Computed values

r2SCAN run on SrY5S6 in C2/m finished: average Bader volume per Sr atom = 17.0 Å3, average Bader volume per Y atom = 15.6 Å3, average Bader volume per S atom = 28.0 Å3